Simulation summary

crystal & symmetry & system & theory & remark & m_loc(Ru defect), sign relative to the total moment of the cell [μ_B] \\
\hline
Ag & Fm-3m & Ru on Ag's site & RPBE & it's magnetic in only some functionals & 1.03 \\